Q: What does r²SCAN give for MgCdTeS [Pm]?
A: The highest Gamma-point phonon wavenumber of the calculated cell is 334.4 1/cm and the formation energy referenced to the Pm phases of MgCdTe2 and MgCdS2 is 17.30 meV per atom.